First-principles data

- a-InGaZnO (In:Ga:Zn = 2:1:2), In atom (with a share of the trapped electrons; neighbours O at 2.02, 2.08, 2.13 and 2.44 Å; nearest metal Zn at 2.72 Å; 2.02 Å from the defect) at an O vacancy (charge 0; the missing O was bonded to 1 In and 3 Zn; nearest metals Zn at 1.5 Å, Zn at 1.6 Å, In at 2.0 Å, Zn at 3.1 Å and Ga at 3.6 Å): r²SCAN ΔSCF (remark: not checked against measurements; a learned potential made the glass) core-level In 3d binding-energy shift (relative to its element's mean in the defect-free film) -0.17 eV
- sphalerite-type Ga$_{0.75}$Sc$_{0.25}$N with B occupying 12.5% of the cation sublattice, zero stress, one Ga$_{30}$Sc$_{12}$B$_6$N$_{48}$ special quasirandom structure (SQS): r2SCAN (remark: not checked against measurements) lattice constant a 4.509 Å
- reaction of adsorbed cyclo[C(CHCH$_3$)CHCHCHCH] with adsorbed O to adsorbed cyclo[C(CHCH$_2$)CHCHCHCH] and OH on Ir(111): rev-vdW-DF2 (remark: this method missed its lab check; a lower path, on which other bonds change too, may exist) activation barrier from the separately adsorbed reactants 1.58 eV
- Si$_2$Cl$_6$ adsorbed on F-terminated Si(100)-(2×1) with one F per dimer atom, not dissociated, surface concentration 0.85E14 cm-2: RPBE-D3//r²SCAN+rVV10 (remark: not checked against measurements) adsorption energy (negative if bound) -0.33 eV
- WSi$_2$ (C11b), (114)[1$\bar{1}$0] symmetric tilt GB, Al on Si site, replacing silicon 0.2 Å from the grain-boundary plane, one solute atom for every 0.82 nm²: r2SCAN (remark: not checked against measurements) segregation energy from a substitutional site in bulk WSi2 (negative if bound) 0.09 eV
- vacancy of S beside a vacancy of S across the layer in free-standing monolayer SnS (puckered): dielectric-dependent range-separated hybrid r²SCAN (remark: a further charge may be stable) most stable charge with Fermi level in mid gap 0.00 e, highest stable charge 2 e, lowest stable charge -2 e
- a-InGaZnO (In:Ga:Zn = 5:1:3), O atom (neighbours Ga at 1.84 Å (which has 3 O), Zn at 2.03 Å (4 O), Zn at 2.11 Å (4 O), In at 2.32 Å (5 O); 2.86 Å from the defect) at an O vacancy (charge +1; the missing O was bonded to 2 In, 1 Ga and 1 Zn; nearest metals Ga at 2.1 Å, In at 2.2 Å, In at 2.5 Å, Zn at 2.5 Å and In at 3.5 Å): HSE06 on r²SCAN geometries (remark: a learned potential made the glass; the structure isn't a minimum in HSE06; it may ionize in a larger cell; this form is never the stable one in HSE06) net s spin on the atom (in its PAW sphere) 0.008 electrons, net p spin on the atom (in its PAW sphere) 0.050 electrons
- the reaction CH3C* → CH2C* + H* on Ru/Si-terminated CsCl-type RuSi(110): r²SCAN+rVV10//rev-vdW-DF2 (remark: the same calculation in rev-vdW-DF2 missed its lab check) activation barrier from the adsorbed reactant 0.41 eV
- the reactant complex of the gas-phase reaction Si(OCH3)3(CH2CH2CH3) + Si(OH)3(Si(OH)3) → Si(OCH3)2(Si(OH)3)(CH2CH2CH3) + Si(OH)3(OCH3), singlet; second reactant: a molecular model of an oxygen vacancy, which is an Si-Si bond; surface modeled: silica: ωB97M-V//ωB97X-D3(BJ) (remark: not checked against measurements) enthalpy at 298 K relative to the separated reactants -51.5 kJ/mol
- alpha-quartz SiO$_2$, carbon–boron defect pair ($\mathrm{C_{O}}$–$\mathrm{B_{Si}}$), charge +1, C1 symmetry, local vibrational mode: the highest of 4, mainly a stretch of O-C: r2SCAN (remark: its lab check passed, but had no case like this) harmonic wavenumber 1488 cm-1, harmonic wavenumber (¹⁰B in place of ¹¹B at the defect's B) 1489 cm-1, harmonic wavenumber (¹³C in place of ¹²C at the defect's C) 1454 cm-1, harmonic wavenumber (¹⁸O in place of ¹⁶O at an O 1.28 Å from the defect's C) 1453 cm-1
- the gas-phase reaction In(iPr-fmd)3 + NH3 → In(NH2)(iPr-fmd)2 + HiPr-fmd, iPr-fmd: N,N'-diisopropylformamidinato: transition-state theory on PBE0-D3(BJ) (remark: not checked against measurements; the saddle lies below the separated products; the barrier from the reactants' complex may be much higher) log10 of the rate per molecule in s⁻¹ under 100 Pa of the co-reactant (200 °C) 3.0, log10 of the rate per molecule in s⁻¹ under 100 Pa of the co-reactant (300 °C) 3.6, log10 of the rate per molecule in s⁻¹ under 100 Pa of the co-reactant (400 °C) 3.6
- t-HfO$_2$:Co (P42/nmc) with 9.38% Co on the cation sublattice and 4.69% charge-compensating V_O on the O sublattice, zero stress, one Hf$_{29}$Co$_3$O$_{61}$ special quasirandom structure (SQS): HSE06 on r²SCAN+rVV10 geometries (remark: not checked against measurements; the tetragonal cell is distorted, and is tetragonal only on average) highest filled level relative to the polar Pca21 phase's (aligned at the anions) 0.20 eV, lowest empty level relative to the polar Pca21 phase's (aligned at the anions) 0.74 eV
- Al4Ca (I4/mmm), interstitial Al: r²SCAN + transition-state theory with r²SCAN vibrations (remark: this method missed its lab check on diffusion in compounds) log10 of the defect's own diffusion coefficient in cm²/s at 300 °C (in the basal plane) -5.2
- cubic CaF$_2$, sodium incorporated on the calcium sublattice ($\mathrm{Na_{Ca}}$), ground-state structure at each charge state q: r2SCAN (remark: the supercell may bias an open shell's anisotropy; not checked against measurements) lowest principal value of the elastic dipole (positive if it expands the crystal) (charge +1, Fermi level at the valence band top) 0.8 eV, middle principal value of the elastic dipole (positive if it expands the crystal) (charge +1, Fermi level at the valence band top) 0.8 eV, highest principal value of the elastic dipole (positive if it expands the crystal) (charge +1, Fermi level at the valence band top) 5.9 eV
- SiH2(NMe2)2 adsorbed on bare cubic TaN(100), distorted, not dissociated, surface concentration 0.65E14 cm-2: r²SCAN+rVV10 (remark: the thin slab distorts; the surface is metastable, as it has a lower form) deformation energy of the surface 0.51 eV, deformation energy of the adsorbate 2.25 eV, interaction energy of the deformed adsorbate and surface -5.86 eV, nonlocal dispersion term of the adsorption energy -0.85 eV
- gas-phase reaction Mo2Cl10 → 2 MoCl5: optB88-vdW//PBE0-D3(BJ) (remark: not checked against measurements; a ground state's spin is unsure) dissociation enthalpy at 298 K 56.4 kJ/mol
- Cl substituting for Al at the metastable form of the coincidence interface of NiAl(110) with N-terminated wurtzite AlN(000-1), one impurity atom per 0.93 nm², near-coincidence match of 8:11 surface cells, in-plane rotation 12.4°, misfit accommodated by straining AlN 3.7% and -2.7%: RPBE (remark: the same calculation in r2SCAN missed its lab check; an idealized interface, with no sites tried inside the AlN; the clean interface may be only metastable; the conductor would break within itself first; the fracture surfaces are metastable) Rice-Wang change in the work of separation per solute atom (negative if embrittling) (solute on the NiAl fracture surface) -3.04 eV
- InGaZnO4 (P2/m), vacancy of O next to interstitial H, with its cations ordered, on the O site with 1 Ga + 3 In neighbours at a mean 2.15 Å, net spin 0 μB at charge +3 and 1 μB at charge +2, in a metastable form at charge +2: DD-r²SCAN (remark: one charge is never the lowest (negative U); the pair isn't bound at some charges; an unsure charge correction; such barriers missed their lab check, and real ones can be far lower) classical capture barrier from the configuration-coordinate curves (hole capture at charge +2) 1.18 eV
- intermediate of the gas-phase reaction Hf(N(CH3)2)4 + cyclo[NHSiH2NHSiH2] → Hf(NHSiH2NHSiH2N(CH3)2)(N(CH3)2)3, singlet, with both the old and the new bonds; second reactant: a molecular model of a silazane ring of two Si; surface modeled: silicon nitride: ωB97M-V//ωB97X-D3(BJ) (remark: not checked against measurements; a structure keeps a stray imaginary mode) enthalpy at 298 K relative to the separated reactants -80.4 kJ/mol
- hydroxylated monoclinic ZrO2(-111), with 4.5 bridging OH per nm², tricarbonyl(trimethylenemethane)ruthenium adsorbed on a full inhibitor layer of bis(dimethylamino)dimethylsilane (bound by SiMe2(NMe2)2 + H* → SiC4H12N* + C2H7N; 2.3 per nm²), 1.33 nm² cell, gas at 10 Pa: transition-state theory on optB88-vdW//r²SCAN+rVV10 (remark: not checked against measurements; the reference layer relaxed to a lower form; with estimated vibrations) log10 of the equilibrium fractional coverage by the intact molecule, ignoring reactions (250 °C) -9.7
- elementary step SiH$_2$CH$_3$* → SiHCH$_3$* + H* at the Co/Si-terminated (110) surface of CoSi$_2$: harmonic transition-state theory on optB88-vdW//rev-vdW-DF2 (remark: the same calculation in rev-vdW-DF2 missed its lab check on barriers) log10 of the forward rate constant in s⁻¹ (200 °C) 11.8, log10 of the forward rate constant in s⁻¹ (300 °C) 12.1, log10 of the forward rate constant in s⁻¹ (400 °C) 12.3, log10 of the backward rate constant in s⁻¹ (300 °C, per site at unit coverages) 12.8
- the Σ17 (410)[001] symmetric tilt grain boundary in bcc W: PBEsol (remark: the same calculation in r2SCAN missed its lab check) grain boundary energy 2.603 J/m²
- AlN, carbon interstitial defect ($\mathrm{C_{i}}$), charge 0, spin 1, about Cs symmetry, nucleus: Al with 4 N at 1.81 to 1.87 Å, 2.81 Å from the atom with the most spin: HSE06 (remark: the ground state is unsure; the isotropic part lacks core polarization) isotropic ²⁷Al hyperfine coupling a 40.2 MHz, axial ²⁷Al hyperfine coupling b (A∥ = a + 2b) 3.90 MHz
- gas-phase reaction [GaCl2(SMe)]2 → 2 GaCl2(SMe): ωB97M-V//PBE0-D3(BJ) (remark: not checked against measurements) dissociation enthalpy at 298 K 154.8 kJ/mol, Gibbs energy of reaction at 298 K and 1 bar 93 kJ/mol, Gibbs energy of reaction at 500 K and 1 bar 51 kJ/mol, Gibbs energy of reaction at 700 K and 1 bar 10 kJ/mol